Computed values

When free-standing monolayer h-BN is calculated with dielectric-dependent range-separated hybrid r2SCAN (remark: such values missed their lab check), the valence band maximum relative to the vacuum level is -7.85 eV.